First-principles data

When GeSi3C3Sn (Pm) (pressure: 5 GPa) is calculated with DFT (LDA), the electronic density of states near the Fermi level (within about 0.2 eV) is 0.106 states/eV per atom.
When BaPtP (P213) is calculated with DFT (PBEsol), the a-axis length is 6.524 angstrom, the mass density is 8.693 g/cm^3, the average nearest-neighbor distance is 2.612 angstrom, the minimum distance from P to its nearest neighbors is 2.353 angstrom and the longest P bond length in the first coordination shell is 2.353 angstrom. As measured, it has a = 6.533 Å (SrSi2-type derivative).